Q: What does r2SCAN+U give for ordered Sr1.875Ca0.125CuIrO6 (#82)?
A: The magnetic moment is 0.00 μB per atom.

Q: What does the study of adsorption in BEEF-vdW (on RPBE's structures) give for the CrNb2Ti8Sb5 (001) surface (#97) (slab: large)?
A: The BEEF-vdW ensemble spread in ΔE_ads(OH) is 0.19 eV.